Calculations on the reaction Si-O + H2 → Si-H + H-O of one molecule with one Si-O bond in vitreous SiO$_{2}$ (for one 1.64 Å Si–O bond selected for low product energy, attacked Si coordinated by 4 O, leaving O by 2 Si, Si–O–Si angle 157°) with r2SCAN on r2SCAN+rVV10 geometries (remark: not checked against measurements; a learned potential made the glass) yield a reactant complex energy with respect to the isolated molecule and the empty glass of 0.20 eV.
Calculations on Rh (space group Fm$\bar{3}$m) (stretched along [100] with all other stress components relaxed to a constant 4 GPa hydrostatic pressure, stress and strain in excess of their hydrostatic values) with r²SCAN (remark: run without spin, though a magnetic state lies lower at the highest stress) yield an ε$_{trans}$ along [010] at ε$_{axial}$ = +1% of -0.3 %, an ε$_{trans}$ along [010] at ε$_{axial}$ = +2.5% of -0.7 %, an ε$_{trans}$ along [010] at ε$_{axial}$ = +5% of -1.4 %, an ε$_{trans}$ along [010] at ε$_{axial}$ = +7.5% of -2.0 % and an ε$_{trans}$ along [010] at ε$_{axial}$ = +10% of -2.5 %.
Calculations on the gas-phase dissociative ionization e⁻ + As(OMe)2 → As(OMe)⁺ + OCH3 + 2 e⁻ with CCSD(T)//ωB97X-D3(BJ) (remark: not checked against measurements) yield a 0 K thermochemical threshold energy of 11.05 eV.
Calculations on a two-atom system of uncharged Ag and Lu in free space (lowest electronic state found, relative to the separated-atom limit) with scalar-relativistic Hartree-Fock (remark: not checked against measurements) yield an interatomic potential energy U(r) at r = 1.5 Å of 26.95 eV, an interatomic potential energy U(r) at r = 1.6 Å of 18.07 eV, an interatomic potential energy U(r) at r = 1.8 Å of 8.286 eV, an interatomic potential energy U(r) at r = 2 Å of 3.894 eV, an interatomic potential energy U(r) at r = 2.2 Å of 1.645 eV and an interatomic potential energy U(r) at r = 2.4 Å of 0.370 eV.
With PBEsol on HSE06 geometries, we obtain for interstitial Co in 4H-SiC (space group P63mc) (4H polytype, charge 0, spin 1/2, about Cs symmetry, nucleus: Si with 4 C at 1.81 to 1.89 Å, 3.79 Å from the atom with the most spin) (remark: this charge is never the stable one; the isotropic part lacks core polarization) a Si-29 contact hyperfine constant of -17.8 MHz and a ²⁹Si anisotropic hyperfine parameter b (with A∥ = a + 2b) of -3.11 MHz.
With r2SCAN + Boltzmann transport with a constant relaxation time, we obtain for TiOsGe (space group Ima2) (r2SCAN-relaxed structure, c < a < b) (remark: this method missed its lab check on Hall coefficients for a constant mean free path; the mean Hall coefficient's sign depends on the scattering that is assumed; so anisotropic that a polycrystal's value can lie far from the mean) an initial slope dρ_H/dB of the ordinary Hall resistivity for B ∥ a at 295 K (negative if electron-like) of -9.06 ×10⁻¹⁰ m³/C, an ordinary Hall coefficient for B ∥ b and ω$_{cτ}$ ≪ 1 at 295 K (R$_{H}$ < 0 for electrons) of 5.74 ×10⁻¹⁰ m³/C, a weak-field ordinary Hall constant at 295 K for a c-axis field (positive if hole-like) of -2.92 ×10⁻¹⁰ m³/C and a direction-averaged initial slope dρ_H/dB of the ordinary Hall resistivity at 295 K (negative if electron-like) of -2.08 ×10⁻¹⁰ m³/C.
Calculations on the band of the antisymmetric deformation of CH3 bonded to Si (6 modes per cell) at the reacting site after the step Si-H* + SiMe3(NMe2) → Si-SiMe3* + HNMe2 on H/Si(111) at 1 ML coverage (one H atop each surface Si) (1.2 nm² per periodic cell) with r2SCAN+rVV10 (remark: the product may have lower forms) yield a harmonic wave number of the lowest-energy mode in the band of 1429 1/cm and a harmonic vibrational frequency of the band's highest mode of 1452 1/cm.
With harmonic transition-state theory on optB88-vdW//rev-vdW-DF2, we obtain for MoO$_{2}$Cl$_{2}$* + H* → MoO$_{2}$Cl* + HCl* on Mo(321) (remark: the same calculation in rev-vdW-DF2 missed its lab check on barriers; probably too high; only an estimate, as no saddle converged) a log10 of the forward reaction rate per site in s⁻¹ at unit coverages and 200 °C of -12.9, a log10 of the forward reaction rate per site in s⁻¹ at unit coverages and 300 °C of -8.0, a log10 of the forward reaction rate per site in s⁻¹ at unit coverages and 400 °C of -4.5 and a common logarithm of the rate constant of the back reaction in s⁻¹ per site, at 300 °C and unit coverages of 9.6.
Calculations on a single F adatom on W(110) with r2SCAN+rVV10 (remark: this method missed its lab check on barriers) yield an E$_{d}$ (hopping, easiest direction) of 0.028 eV and a hopping diffusion barrier along the second easiest direction of 0.179 eV.
With ωB97M-V//ωB97X-D3(BJ), we obtain for the gas-phase ion-pair formation e⁻ + VO(OiPr)3 → V(OiPr)3⁺ + O⁻ + e⁻ (remark: not checked against measurements) a 0 K thermochemical threshold energy of 10.82 eV.
Calculations on the ligand dissociation step (cyclo[C(CH$_{2}$)CHCHCHCH])Ir(CHD)(ad) → cyclo[C(CH$_{2}$)CHCHCHCH](ad) + Ir(CHD)(ad) on the (111) facet of Ir (chd: 1,3-cyclohexadiene) with RPBE//rev-vdW-DF2 (remark: this method puts whole depositions too far uphill) yield a reaction energy for separately adsorbed reactants and products of -0.86 eV.
Calculations on an In atom (bonded to 5 O; 2.68 Å from the defect) at an O vacancy holding two H (charge +2; as one H on metal and a hydroxyl; the missing O was bonded to 2 In and 2 Zn; nearest metals In at 2.0 Å, Zn at 2.2 Å, In at 2.4 Å, Zn at 2.7 Å and Zn at 3.1 Å) in a-InGaZnO (In:Ga:Zn = 3:1:1) with r²SCAN (remark: such values missed their lab check, which had only other elements; a learned potential made the glass) yield an indium-115 quadrupolar coupling C_Q of 240 MHz and an EFG asymmetry parameter η of 0.82.
Calculations on an O atom (bonded to 2 Ga and 2 Zn; 3.88 Å from the defect) at an O vacancy (charge +2; the missing O was bonded to 2 In and 2 Zn; nearest metals In at 2.4 Å, Zn at 2.4 Å, In at 2.4 Å, Zn at 2.5 Å and Zn at 3.2 Å) in amorphous phase of InGaZnO$_{4}$ (270 K/ps quench) with LAK on r2SCAN geometries (remark: such values missed their lab check; a learned potential made the glass) yield a C_Q (e²qQ/h) of ¹⁷O of 2.54 MHz.
Calculations on the transition state of the gas-phase abstraction Ru(cymene)(tmm) + OH → Ru(cyclo[C(CH(CH2)(CH3))CHCHC(CH3)CHCH])(tmm) + H2O (doublet path; cymene: p-cymene, tmm: trimethylenemethane) with ωB97X-D3(BJ) yield an imaginary frequency ν‡ (absolute value) of 1043 1/cm, a sum of Hirshfeld atomic charges Σq over the fragment from reactant 1 of 0.14 e and a net unpaired spin population on the atoms from the first reactant of 0.40.
Calculations on a free-standing HfO$_{2}$ slab (parent phase: monoclinic P21/c, orientation: (111), cation layers: 2) (clean surface) with r2SCAN+rVV10 (remark: not checked against measurements) yield a d_1,2 (cation layers numbered from the surface, mean of both surfaces) of 2.776 Å.
With ωB97M-V/SMD//B3LYP-D4, we obtain for the third intermediate in the aqueous cleavage of the Si-O bond of SiF3-OSi(OSiH3)3 (a cluster model of SiO2) by water (3 further explicit waters, in pure water, associative path; at this point: adduct) a Si(central)–O(leaving) Wiberg index of 0.39, an intrinsic atomic orbital partial charge on the central silicon atom of 2.02 e and an IAO-derived partial atomic charge on the O being displaced of -0.88 e.
Calculations on a surface Co atom (bonded to H and 9 Co; level with the adsorbate-free surface's top heavy atom; one of 6 alike) beside reacted GeH4 (split into GeH (on Co) and 3 × H (on Co)) on clean Co(0001) surface (surface coverage 1.19 nm⁻²) with r2SCAN ΔSCF on r2SCAN+rVV10 geometries (remark: its lab check passed, but had no case like this; its calibration, in a metal, may not carry over; other products may be lower; about the mean of a spin-split line) yield a Co 2p3/2 binding energy (referenced to the Fermi level, calibrated to one measured line) of 778.41 eV.
With r2SCAN+rVV10, we obtain for an O atom (bonded to C, and to Ti of the surface; accepting an H bond from O) of intact adsorbed hexafluoroacetylacetone (enol) on clean TiN(100) (surface coverage 0.86 nm⁻²) (remark: at best metastable, as a reacted form is lower) a r(O-C) of 1.34 Å, a d(O–Ti_surf) of 2.01 Å, a H···A contact length of the accepted hydrogen bond (D = O) of 1.91 Å and a z coordinate relative to the highest non-hydrogen atom of the slab without adsorbate of 2.0 Å.
Calculations on an In atom (bonded to 5 O; 3.48 Å from the defect) at interstitial H (charge +1; as a hydroxyl; nearest metals Ga at 2.4 Å, In at 2.7 Å, In at 2.8 Å, Ga at 2.9 Å and Zn at 3.0 Å) in amorphous In-Ga-Zn oxide (In:Ga:Zn = 2:1:1) with r²SCAN (remark: not checked against measurements; a learned potential made the glass; without the cell's charged background, about 0.2 eV higher per unit of positive charge; with the core hole its sign may differ) yield an initial-state contribution to the In 1s binding energy shift from the average over In atoms in the defect-free film of 0.18 eV and an In 1s binding energy shift without final-state effects, relative to the same atom in the absence of the defect of 0.09 eV.
Calculations on the fragmentation of adsorbed CHNCH into HCN and CH adspecies on Si-terminated t-MoSi$_{2}$(112) with rev-vdW-DF2 yield a N-C bond length in the transition state (breaking bond) of 2.22 Å, a magnitude of the imaginary vibrational wavenumber at the saddle point, slab kept rigid of 257 1/cm, a net atomic Bader charges summed over the adsorbate in the transition state of -2.88 e and a ZPE correction to the forward barrier of -0.07 eV.
With ωB97M-V//ωB97X-D3(BJ), we obtain for the gas-phase dissociation SiF2I2⁺ → SiFI2⁺ + F (remark: not checked against measurements) a dissociation energy at 0 K of 4.17 eV.
Calculations on the reaction N-H* + RuCpEt(CO)2 → N-RuEt(CO)2* + CpH (RuCpEt(CO)2 = dicarbonyl(cyclopentadienyl)(ethyl)ruthenium) at a full inhibitor layer of acetylacetone (enol) (bound by Hacac + NH2* → C5H7O2* + NH3; 3.4 per nm²), less one molecule per cell, on amorphous Si$_{3}$N$_{4}$ with surface densities of 4.3 NH$_{2}$ and 4.3 NH per nm² (in-plane cell area 1.16 nm²) with r2SCAN+rVV10 (remark: an unconfirmed saddle; one patch of a glass that a learned potential made; the slab has a lower form) yield a d$_{TS}$(H–C), reacting atoms of 1.35 Å, a d$_{TS}$(Ru–N), reacting atoms of 2.13 Å, a d$_{TS}$(N–H), reacting atoms of 1.41 Å, a d(Ru–C)_TS, shortest of 5 reacting pairs of 2.45 Å and a largest of 5 reacting Ru–C interatomic distances at the saddle point of 3.91 Å.
Calculations on t-Hf$_{0.5}$Zr$_{0.5}$O$_{2}$:Er (P42/nmc) with 6.25% Er on the cation sublattice and 1.56% charge-compensating V_O on the O sublattice (epitaxially strained to the (001) plane of the polar phase at +2% biaxial strain, in its own lowest-energy orientation, single Hf$_{15}$Zr$_{15}$Er$_{2}$O$_{63}$ SQS) with HSE06 on r2SCAN+rVV10 geometries (remark: not checked against measurements; the tetragonal cell is distorted, and is tetragonal only on average; 4f levels left out) yield a computed VBM–CBM gap (counting any defect levels) of 5.63 eV.
With r2SCAN+rVV10, we obtain for Hf$_{0.5}$Zr$_{0.5}$O$_{2}$ in the polar orthorhombic Pca2_1 structure with Gd replacing 3.12% and Sc replacing 3.12% of the cations, charge-balanced by vacancies on 1.56% of the O sites (at zero stress, single quasirandom Hf$_{15}$Zr$_{15}$GdScO$_{63}$ supercell without domain walls, tensor axes: 1 long axis, 3 along P (P = 0 in fluorite)) (remark: not checked against measurements) an elastic stiffness C$_{11}$ of 378 GPa, an elastic stiffness C$_{22}$ of 388 GPa, an elastic stiffness C$_{33}$ of 384 GPa, an elastic stiffness C$_{23}$ of 126 GPa, an elastic stiffness C$_{13}$ of 118 GPa and an elastic stiffness C$_{12}$ of 150 GPa.